Calculated properties

Cr(110)/1L-Bi₂Te₃ by r2SCAN+rVV10 (remark: the sheet didn't stay whole) -> unrelaxed separation energy per unit area 3.388 J/m², interfacial spacing 2.174 Å, contact work function 4.900 eV, change in E_vac after adding the 2D layer -0.480 eV
TiSi₂(001) (Fddd) grown on orthorhombic Sb₂Se₃(100) by r2SCAN+rVV10 -> shortest interfacial contact distance 2.35 Å, interface dipole barrier -0.89 eV
tetragonal MnO₂(101) grown on rhombohedral MnTiO₃(0001) by r2SCAN+rVV10 -> W_sep 1.52 J/m², shortest interfacial contact distance 1.88 Å, interface dipole barrier 2.04 eV
cubic LaPd₃(110) grown on cubic Mo₃Ge(110) by r2SCAN+rVV10 -> W_sep 4.27 J/m², shortest interfacial contact distance 2.59 Å, contact potential difference (CPD) 0.31 eV
Pm-3n Mo3Si(111) on P-3m1 SrZn2P2(0001) by r2SCAN+rVV10 -> shortest interfacial contact distance 2.45 Å, interface dipole barrier -0.19 eV
crystalline Ir3Hf on amorphous ZrO2 with 4.5 O/nm² between them by r2SCAN (remark: a learned potential made the glass) -> work function of the metal surface exposed by separating the interface 5.032 eV, unrelaxed interfacial separation energy per unit area 4.028 J/m²
CdS₁₋ₓTeₓ (x = 0.0625)/ZnₓCd₁₋ₓSe (x = 0.3125) interface, strained to Zn₀.₃₁₂₅Cd₀.₆₈₇₅Se (001) by HSE06 with spin–orbit coupling -> conduction-band edge of Zn₀.₃₁₂₅Cd₀.₆₈₇₅Se above that of CdS₀.₉₃₇₅Te₀.₀₆₂₅ 0.049 eV, valence-band edge of CdS₀.₉₃₇₅Te₀.₀₆₂₅ above that of Zn₀.₃₁₂₅Cd₀.₆₈₇₅Se -0.236 eV, calculated Eg(CdS₀.₉₃₇₅Te₀.₀₆₂₅) 1.763 eV, calculated Eg(Zn₀.₃₁₂₅Cd₀.₆₈₇₅Se) 1.577 eV
cubic YNi₂(100) grown on tetragonal WSi₂(001) by r2SCAN+rVV10 -> W_sep 4.09 J/m², shortest interfacial contact distance 2.18 Å, contact potential difference (CPD) -1.80 eV
InₓAl₁₋ₓN (x = 0.25)/AlₓGa₁₋ₓN (x = 0.0625) interface, strained to GaN (0001) by HSE06 with spin–orbit coupling -> calculated Eg(In₀.₂₅Al₀.₇₅N) 3.569 eV, calculated Eg(Al₀.₀₆₂₅Ga₀.₉₃₇₅N) 3.346 eV
GaP/AlₓGa₁₋ₓP (x = 0.9375) interface, strained to Al₀.₉₃₇₅Ga₀.₀₆₂₅P (001) by HSE06 with spin–orbit coupling -> conduction-band edge of Al₀.₉₃₇₅Ga₀.₀₆₂₅P above that of GaP -0.497 eV, valence-band edge of GaP above that of Al₀.₉₃₇₅Ga₀.₀₆₂₅P 0.593 eV, calculated Eg(GaP) 2.152 eV, calculated Eg(Al₀.₉₃₇₅Ga₀.₀₆₂₅P) 2.248 eV
Tl(0001) on MgCO3(10−14) (calcite structure) by r2SCAN+rVV10 (remark: this method failed a lab check: a work of adhesion's change between two substrates) -> W_sep 0.30 J/m², Wad (capped at 2γ_metal) 0.30 J/m², θc 112 degrees
amorphous Ta₀.₉Ca₀.₁O₂.₃₅/SiGe₃ interface by r2SCAN with hybrid band edges (remark: a learned potential made the glass; this method failed its lab check) -> electron barrier height 1.217 eV, hole barrier height 3.693 eV